orthorhombic Sn7Ce3 (Cmmm, no. 65); r2SCAN meta-GGA; mean Ce Bader volume: 22.6 Å^3; mean Sn Bader volume: 29.6 Å^3
monoclinic CrCeOSe2 (C2/m, no. 12); r2SCAN meta-GGA; mean Ce Bader volume: 18.4 Å^3; mean Cr Bader volume: 10.4 Å^3; mean O Bader volume: 12.2 Å^3; mean Se Bader volume: 26.3 Å^3
tetragonal Sn4RuCo (I422, no. 97); r2SCAN meta-GGA; mean Co Bader volume: 13.8 Å^3; mean Ru Bader volume: 18.4 Å^3; mean Sn Bader volume: 20.6 Å^3
cubic MnTi (Fd-3m, no. 227); r2SCAN meta-GGA; mean Ti Bader volume: 13.7 Å^3; mean Mn Bader volume: 18.5 Å^3
orthorhombic CeCs2AsS3Cl2 (Pnma, no. 62); r2SCAN+rVV10; mean Cs Bader volume: 37.0 Å^3; mean Ce Bader volume: 19.9 Å^3; mean As Bader volume: 23.8 Å^3; mean S Bader volume: 27.3 Å^3; mean Cl Bader volume: 35.9 Å^3
tetragonal Mn4CrTi5 (P4/mmm, no. 123); r2SCAN meta-GGA; mean Ti Bader volume: 10.6 Å^3; mean Cr Bader volume: 18.1 Å^3; mean Mn Bader volume: 17.2 Å^3
monoclinic UCe2Tl3Se6 (C2/m, no. 12); r2SCAN+rVV10; mean Tl Bader volume: 31.7 Å^3; mean Ce Bader volume: 21.5 Å^3; mean U Bader volume: 22.6 Å^3; mean Se Bader volume: 34.6 Å^3
orthorhombic titanium (Cmcm, no. 63); r2SCAN meta-GGA; mean Ti Bader volume: 17.3 Å^3
rhombohedral EuKRb2Cl6 (R-3m, no. 166); r2SCAN+rVV10; mean Rb Bader volume: 30.4 Å^3; mean K Bader volume: 20.4 Å^3; mean Eu Bader volume: 16.5 Å^3; mean Cl Bader volume: 36.2 Å^3
monoclinic Au2La3 (C2/m, no. 12); r2SCAN meta-GGA; mean La Bader volume: 28.7 Å^3; mean Au Bader volume: 33.9 Å^3
tetragonal AlNi12Co3 (P4/mmm, no. 123); r2SCAN meta-GGA; mean Co Bader volume: 10.3 Å^3; mean Ni Bader volume: 11.3 Å^3; mean Al Bader volume: 4.9 Å^3
hexagonal AuUGe (P63/mmc, no. 194); r2SCAN meta-GGA; mean U Bader volume: 21.8 Å^3; mean Au Bader volume: 23.9 Å^3; mean Ge Bader volume: 20.7 Å^3